Simulation summary

InAl2N3 [P3m1, trigonal], under 4.5 GPa by DSH -> computed minimum direct energy gap 2.768 eV
CuAgGa2S2Se2 [P1, triclinic] by HSE06 -> computed minimum direct energy gap 1.704 eV
Ba4SiGe [R-3m] by r²SCAN0 (remark: doubtful) -> computed minimum direct energy gap 1.141 eV
Sr2WCO6 [P-1, triclinic] by HSE06 -> computed minimum direct energy gap 2.671 eV, Voigt–Reuss–Hill shear modulus 46.59 GPa, Young's modulus (Voigt–Reuss–Hill average) 125.8 GPa, Poisson's ratio νH in the Hill approximation 0.350, aggregate compressional wave velocity VP 5.591 km s⁻¹, isotropic aggregate VS 2.685 km s⁻¹
Bi3SbO2S4 [Cm, monoclinic] by HSE06 -> computed minimum direct energy gap 2.172 eV
Th2N2Se [P-3m1, trigonal], uniaxially strained by -1% along [1-100] by HSE06 -> computed minimum direct energy gap 2.456 eV
Cd6SeTe5 [Pmm2, orthorhombic] by HSE06 -> computed minimum direct energy gap 1.365 eV
Ba2LaTaO6 [C2/m], -2% biaxial strain in the (001) plane by MN12-SX -> computed minimum direct energy gap 5.328 eV
BaMgTe2 [R3m, rhombohedral] by DD-RSH-CAM -> computed minimum direct energy gap 2.519 eV
Sr2ScSbO6 [I4/m, tetragonal], biaxially strained by +1.6% in the (110) plane, cell otherwise fixed by HSE06 -> computed minimum direct energy gap 5.369 eV
SrCaO2 [R-3m, rhombohedral] by HSE06 -> computed minimum direct energy gap 5.157 eV
Lu2AlGaN4 [C2/m], on the lattice of Sc2AlGaN4 by r2SCAN -> computed minimum direct energy gap 1.816 eV